Compound & Space group & Theory & Volume [Å³/atom] \\
\hline
CdZn2Te3 & Cc & DFT (r2SCAN) & 30.6 \\